Calculated properties

Task: estimate the RPBE//rev-vdW-DF2 result for the reaction Ti(N(CH3)2)4* → Ti(CH3NCH2)(N(CH3)2)3* + H* on Al-terminated Al3Ti(110) (remark: the barrier may be too low, as DFT didn't follow the whole path; the reactant is unbound in this method, so this means little).
Answer: activation energy (E_a) relative to the adsorbed reactant state 1.23 eV

Q: What does r²SCAN give for a Zn atom (bonded to 4 O at 1.92 to 2.02 Å) in amorphous InGaZnO4 generated with a cooling rate of 3 K/ps (defect-free, quenched sample 1) (remark: such values missed their lab check; a learned potential made the glass)?
A: The ⁶⁷Zn quadrupole coupling C_Q (eQV_zz/h) is 13.5 MHz and the electric field gradient asymmetry parameter is 0.64.

Q: What does r2SCAN ΔSCF on r2SCAN+rVV10 geometries give for a Mo atom (in C5MoO5; bonded to 5 C, and to 2 Cu of the surface) of the adsorbed product of the step Mo(CO)6 → Mo(CO)5* + CO* on bare Cu(111) (coverage 1.14 per nm²) (remark: not checked against measurements; the product may have lower forms; less sure for a transition metal in a compound)?
A: The Mo 3d5/2 core-level shift vs. Mo bonded to 6 C in gaseous molybdenum hexacarbonyl (adsorbate-free surface work function added) is -2.03 eV, the initial-state part of the Mo 3d5/2 shift (relative to Mo bonded to 6 C in gaseous hexacarbonylmolybdenum, after adding the adsorbate-free surface's work function) is 0.27 eV and the final-state (screening) part of the Mo 3d5/2 shift (relative to Mo bonded to 6 C in gaseous hexacarbonylmolybdenum, after adding the adsorbate-free surface's work function) is -2.30 eV.

Task: estimate the transition-state theory on ωB97M(2)//PBE0-D3(BJ) result for the gas-phase reaction Hf(NEtMe)4 + HF → HfF(NEtMe)3 + HNEtMe (remark: not checked against measurements; the reactants first form a complex; a lower saddle may have been missed; the barrier from the reactants' complex may be much higher).
Answer: log10 of the pseudo-first-order rate coefficient (s⁻¹) at 200 °C under 100 Pa of the co-reactant 6.9, log10 of the pseudo-first-order rate coefficient (s⁻¹) at 300 °C under 100 Pa of the co-reactant 6.1 and log10 of the pseudo-first-order rate coefficient (s⁻¹) at 400 °C under 100 Pa of the co-reactant 5.5

Q: What does r2SCAN+rVV10 give for the reaction N-H* + IMe → N* and (IMe·H)* (IMe = 1,3-dimethylimidazol-2-ylidene) on a-Si3N4 surface bearing 4.3 NH2 groups and 4.3 NH groups per nm² (1.16 nm² cell) (remark: this method missed its lab check on barriers; its edge-sharing tetrahedra may be unusually reactive; one patch of a glass that a learned potential made; the slab has a lower form)?
A: The activation energy from the adsorbed state is 0.46 eV and the transition-state energy referenced to the reactants at infinite separation is -0.50 eV.

Task: estimate the HSE06 (relaxed in HSE06) result for vacant O site in amorphous In–Ga oxide (In:Ga = 1:2) (180-atom sample no. 5, Fermi level at the conduction band minimum, against ½O2) (remark: a learned potential made the glass; not checked against measurements).
Answer: min. E_f over sites (charge state +2) 2.51 eV and min. E_f over sites (charge state 0) 2.72 eV

Task: estimate the a collision-limit estimate on r2SCAN-D4//PBE0-D3(BJ) result for the gas-phase reaction Hf(NMe2)3(OMe) → Hf(NMe2)2(OMe) + NMe2 (remark: not checked against measurements).
Answer: upper-bound log10 k(p→∞) at 200 °C, with k in s⁻¹ -19.5, upper-bound log10 k(p→∞) at 300 °C, with k in s⁻¹ -12.6 and upper-bound log10 k(p→∞) at 400 °C, with k in s⁻¹ -7.7

Task: estimate the r2SCAN-D4//ωB97X-D3(BJ) result for the C2F3⁻ + Cl dissociation channel of electron attachment to an isolated C2F3Cl molecule (parent molecule: chlorotrifluoroethylene) (remark: not checked against measurements).
Answer: thermodynamic energy threshold E_thr at 0 K 1.95 eV

Q: What does rev-vdW-DF2//r2SCAN+rVV10 give for the reaction benzotriazole → C6H4N3* + H* (by N-H scission) on amorphous HfO2 with 6.7 OH/nm² (1.19 nm² cell) (remark: not checked against measurements; one patch of a glass that a learned potential made)?
A: The reaction energy from the separated reactants to the adsorbed products is -1.28 eV.

Q: What does r²SCAN give for the O-site N dopant in amorphous InGaZnO (In/Ga/Zn = 3/2/1) (charge -1, as a nitride ion, with N bonded to Ga at 1.95 Å, In at 2.10 Å, In at 2.12 Å, In at 2.21 Å) (remark: a learned potential made the glass)?
A: The highest harmonic wavenumber of the defect with the host atoms frozen is 687 cm⁻¹ and the Bader effective charge of that N is -1.56 e.

Task: estimate the scalar-relativistic MP2 result for an isolated pair of neutral Sb and Xe atoms (lowest electronic state found, head-on collision, by centre-of-mass energy) (remark: not checked against measurements).
Answer: distance of closest approach at 1 eV 2.914 Å, distance of closest approach at 3 eV 2.398 Å, distance of closest approach at 10 eV 1.984 Å, distance of closest approach at 30 eV 1.657 Å, distance of closest approach at 100 eV 1.306 Å and distance of closest approach at 300 eV 1.021 Å

Task: estimate the RPBE + transition-state theory with a kT/h prefactor result for a Si dangling bond back-bonded to two Si atoms and one O atom near the interface of a Si(001)/SiO2/La-doped HfO2 stack (0.4 Å into the Si from interface 4, the lower (001) face of Si against SiO2, total charge 0, reaction: Si• + H2 → Si-H + H) (remark: one path at one site in one model; the released atom ends up bonded, not free; the same calculation in HSE06 missed its lab check).
Answer: log₁₀ of the forward reaction rate (s⁻¹) including zero-point energy at 125 °C -0.7, log₁₀ of the forward reaction rate (s⁻¹) including zero-point energy at 400 °C 5.1, log10(k_reverse [s⁻¹]) at 125 °C, incl. ZPE -0.4 and log10(k_reverse [s⁻¹]) at 400 °C, incl. ZPE 5.3

Task: estimate the r2SCAN+rVV10//rev-vdW-DF2 result for SiCl* → Cl* + Si* on Mo(110) (remark: not checked against measurements).
Answer: surface reaction energy ΔE, each adsorbate in its own cell -0.90 eV

Q: What does rev-vdW-DF2 give for CH-for-Se substitution in a suspended 2H-WSe2 monolayer (remark: depends on the cell's size; a lower bound, as the guest's own compounds aren't counted; not checked against measurements)?
A: The ΔH_f of the neutral defect, W-rich, C referenced to graphite and H to H2 gas is 1.19 eV and the ΔH_f of the neutral defect, Se-rich, C referenced to graphite and H to H2 gas is 1.93 eV.

Task: estimate the PBE0-D3(BJ)//ωB97X-D3(BJ) result for the gas-phase dissociative electron attachment e⁻ + SiMe3F → SiMe2F⁻ + CH3 (remark: not checked against measurements).
Answer: thermodynamic energy threshold E_thr at 0 K 2.89 eV

Task: estimate the LC-ωPBE-D3(BJ)/SMD//B3LYP-D4 result for the aqueous cleavage of the Ti-N bond of Ti(OH)3-NHTi(OH)3 (a cluster model of the oxidised surface of a nitride of Ti) by H2O2 (keeping its O-O bond) (3 further explicit waters, etchant at 1 mol/L, a path on which the metal first binds the new group) (remark: this method missed its lab check; in ωB97M-V/SMD it lies below a neighboring minimum, so is no barrier from that side; includes the metal's uptake of water; the metal may hold too few waters; forms with a further bridge, which can be much lower, were left out).
Answer: free energy of the third transition state (Ti–O bond forming, hydrogen transfer) with respect to the isolated reactants at 25 °C -19.5 kJ/mol

Task: estimate the r2SCAN on HSE06 geometries result for a carbon–silicon divacancy (V_C–V_Si) in 4H-silicon carbide (4H polytype, charge -3, spin 1/2, on the hexagonal site of C and the quasi-cubic site of Si, about Cs symmetry, nucleus: Si with 3 C at 1.87 to 1.90 Å, with the most spin).
Answer: Voronoi spin population of the atom 0.399 electrons

Task: estimate the scalar-relativistic PBE0 result for the In + Pb system (two neutral atoms in free space) (lowest electronic state found, relative to the separate atoms) (remark: not checked against measurements; lacks spin-orbit coupling, which matters here).
Answer: interaction energy at a separation of 1.2 Å 145.5 eV, interaction energy at a separation of 1.3 Å 94.21 eV, interaction energy at a separation of 1.4 Å 61.16 eV, interaction energy at a separation of 1.5 Å 39.83 eV, interaction energy at a separation of 1.6 Å 25.92 eV and interaction energy at a separation of 1.8 Å 10.67 eV

Q: What does r2SCAN+rVV10 give for a free-standing (111) film of 5 cation layers cut from cubic (fluorite, Fm-3m) CeO2 (with 5 H2O taken up on each face per 51 Å² cell) (remark: this method missed its lab check)?
A: The surface energy per unit area (mean of both faces, relative to the crystal and free H2O at 0 K) is -0.30 J/m² and the E_ads per H2O on the clean slab (negative if exothermic) is -0.861 eV.

Task: estimate the GGA-PBEsol result for diffusion of the Al vacancy along the (101)[010] symmetric tilt grain boundary in θ-CuAl2 (remark: not checked against measurements; a lower structure of the clean boundary exists).
Answer: defect segregation energy, E_seg, from the CuAl2 bulk to the boundary (negative for attraction) -0.58 eV

Task: estimate the PBE0-D3(BJ)/SMD//B3LYP-D4 result for the aqueous cleavage of the Si-H bond of SiH3-H by F⁻ (3 further explicit waters, etchant at 1 mol/L, associative path) (remark: this method missed its lab check).
Answer: ΔG_RC relative to isolated reactants (T = 25 °C) 27.3 kJ/mol, first transition-state free energy referenced to the reactants at infinite separation (silicon–fluorine bond formation, 25 °C) 64.3 kJ/mol, ΔG_IM relative to the sum of the isolated reactants (adduct intermediate, T = 25 °C) 55.8 kJ/mol, ΔG‡ of TS2 (Si–H scission with H transfer, 25 °C) measured from the separated reactants 100.2 kJ/mol and Gibbs energy ΔG of the post-reactive complex relative to the reactants at infinite separation (25 °C) -10.5 kJ/mol

Task: estimate the B2GP-PLYP-D3(BJ)//ωB97X-D3(BJ) result for gaseous Pt(acac)⁻ (triplet, anion of: (acetylacetonato)platinum) (remark: the singlet is spin-contaminated, so the true gap may differ much).
Answer: E_el(S = 0) − E_el(S = 1) 0.16 eV

Q: What does ωB97X-D3(BJ) give for gaseous SnMe(SiH3) (name: methyl(silyl)tin)?
A: The Sn–C distance is 2.180 Å, the Sn–Si distance is 2.606 Å and the ∠C–Sn–Si is 90 degrees.

Q: What does ωB97M-V//ωB97X-D3(BJ) give for the unimolecular decomposition of the free CuI2 cation to I + CuI⁺ (remark: not checked against measurements; the double hybrid and the other functionals disagree; includes a large, rough spin-orbit shift; a ground state's spin is unsure)?
A: The dissociation energy at 0 K is 1.57 eV.